Simulation summary

Crystal  Symmetry  Method  Result
BaScGa2  P4/mmm  r2SCAN meta-GGA  mean Bader charge (Ba) 1.06 e; mean Bader charge (Sc) 1.44 e; mean Bader charge (Ga) -1.25 e
Sc2NiPt3Si4  P-4m2  r2SCAN meta-GGA  mean Bader charge (Sc) 1.66 e; mean Bader charge (Ni) -0.23 e; mean Bader charge (Pt) -2.22 e; mean Bader charge (Si) 0.89 e